Simulation summary

triclinic Zn₂Si₃₃C₃₅ (space group P1), pair arrangement: intermediate / r2SCAN+rVV10 (remark: doubtful: the moment doesn't fit the electron count, so bands are partly filled on this k-mesh) / net spin magnetisation per cell 3.887 μ_B / largest on-site spin moment 0.317 μ_B
rhombohedral LiLa₂FeO₆ (space group R3̄), P on the Li site, 1 out of 4 / DFT-PBEsol (remark: not the ground state; doubtful: the cell isn't fully relaxed) / net spin magnetisation per cell 14 μ_B / largest on-site spin moment 2.877 μ_B